Calculated properties

r²SCAN+U shifted to the HSE06 gap predicts that CoP₄O₁₁ [P2₁/c, #14] has a static refractive index n(0) of 1.58, an optical permittivity ε_opt of 2.48, an index of refraction at 589 nm of 1.59, a long-wavelength Δn of 0.039, a Δn(589 nm) of 0.040 and an Abbe's number of 75.
r²SCAN shifted to the HSE06 gap predicts that Zn₄SiS₆ [Cc, #9] has a static refractive index n(0) of 2.35, an optical permittivity ε_opt of 5.50, an index of refraction at 589 nm of 2.44, a long-wavelength Δn of 0.014, a Δn(589 nm) of 0.016 and an Abbe's number of 18.
r²SCAN shifted to the HSE06 gap gives In₂C₃N₆ [R-3c, #167] a static refractive index n(0) of 1.97, an optical permittivity ε_opt of 3.88, an index of refraction at 589 nm of 2.03, a long-wavelength Δn of 0.652, a Δn(589 nm) of 0.721 and an Abbe's number of 22.
r²SCAN shifted to the HSE06 gap gives Cd₂ClF₃ [Cmcm, #63] a static refractive index n(0) of 1.65, an optical permittivity ε_opt of 2.73, an index of refraction at 589 nm of 1.67, a long-wavelength Δn of 0.082, a Δn(589 nm) of 0.088 and an Abbe's number of 44.
r²SCAN+rVV10 shifted to the HSE06 gap gives C6H18Cl4MnN2 [P21/c] a static refractive index n(0) of 1.58, an optical permittivity ε_opt of 2.50, an index of refraction at 589 nm of 1.60, a long-wavelength Δn of 0.022, a Δn(589 nm) of 0.024 and an Abbe's number of 55.
r²SCAN+rVV10 shifted to the HSE06 gap predicts that Sr2PuBr6 [C2/m] has a static refractive index n(0) of 1.95, an optical permittivity ε_opt of 3.81, an index of refraction at 589 nm of 1.77, a long-wavelength Δn of 0.391, a Δn(589 nm) of 0.180 and an E_onset (direct absorption, α = 1/μm) of 1.46 eV.
r²SCAN+rVV10 shifted to the HSE06 gap predicts that Bi₃Ca₅F [I4/mcm, #140] has a static refractive index n(0) of 3.44, an optical permittivity ε_opt of 11.9, an index of refraction at 589 nm of 4.00, a long-wavelength Δn of 0.245, a Δn(589 nm) of 0.065 and an E_onset (direct absorption, α = 1/μm) of 0.80 eV.
r²SCAN shifted to the HSE06 gap predicts that RhLiNa₂O₄ [P2/m, #10] has a static refractive index n(0) of 2.41, an optical permittivity ε_opt of 5.83, an index of refraction at 589 nm of 2.85, a long-wavelength Δn of 0.724, a Δn(589 nm) of 1.247 and an E_onset (direct absorption, α = 1/μm) of 2.32 eV.